r2SCAN run on Pt [Fm-3m] finished: colour CIELAB (L*) = 91, colour CIELAB (a*) = 0.00, colour CIELAB (b*) = 4, colour CIELAB (C*) = 4
r2SCAN run on dhcp cobalt metal [P63/mmc] finished: colour CIELAB (L*) = 85, colour CIELAB (a*) = 0.00, colour CIELAB (b*) = 0.00, colour CIELAB (C*) = 0.00